DFT results

Zn2PN3 (space group Cmc21) was studied in r²SCAN, where its rms displacement along one axis at 298 K (Zn) equals 0.071 Å, its rms displacement along one axis at 298 K (P) equals 0.052 Å and its rms displacement along one axis at 298 K (N) equals 0.064 Å.
Within r²SCAN, rock-salt CaO (space group Fm-3m) is found to have a rms displacement along one axis at 298 K (Ca) of 0.070 Å and a rms displacement along one axis at 298 K (O) of 0.076 Å.
Within r²SCAN, orthorhombic Ta₃B₄ (space group Immm, orthorhombic) is found to have a rms displacement along one axis at 298 K (Ta) of 0.043 Å and a rms displacement along one axis at 298 K (B) of 0.059 Å.
Within r2SCAN+rVV10, tetragonal Li₂HgGeSe₄ (space group I-42m, tetragonal) is found to have a rms displacement along one axis at 298 K (Li) of 0.160 Å, a rms displacement along one axis at 298 K (Hg) of 0.168 Å, a rms displacement along one axis at 298 K (Ge) of 0.111 Å and a rms displacement along one axis at 298 K (Se) of 0.129 Å.
ZnIrAsO6 (space group P-31c) was studied in r²SCAN, where its rms displacement along one axis at 298 K (Zn) equals 0.084 Å, its rms displacement along one axis at 298 K (Ir) equals 0.056 Å, its rms displacement along one axis at 298 K (As) equals 0.065 Å and its rms displacement along one axis at 298 K (O) equals 0.073 Å.
Within r²SCAN, rhombohedral BaHgO₂ (space group R-3m, rhombohedral) is found to have a rms displacement along one axis at 298 K (Ba) of 0.118 Å, a rms displacement along one axis at 298 K (Hg) of 0.129 Å and a rms displacement along one axis at 298 K (O) of 0.136 Å.
Within r2SCAN+U, tetragonal MnCrSnO₆ (space group P4₂nm, tetragonal) is found to have a rms displacement along one axis at 298 K (Mn) of 0.051 Å, a rms displacement along one axis at 298 K (Cr) of 0.054 Å, a rms displacement along one axis at 298 K (Sn) of 0.054 Å and a rms displacement along one axis at 298 K (O) of 0.069 Å.
monoclinic NaSr₂PuO₆ (space group P2₁/c, monoclinic) was studied in r²SCAN, where its rms displacement along one axis at 298 K (Na) equals 0.100 Å, its rms displacement along one axis at 298 K (Sr) equals 0.094 Å, its rms displacement along one axis at 298 K (Pu) equals 0.067 Å and its rms displacement along one axis at 298 K (O) equals 0.105 Å.